First-principles data

compound  space group  method  formation enthalpy [eV/atom]
CaCu3O4  Cmmm, No. 65  r2SCAN+U  -1.4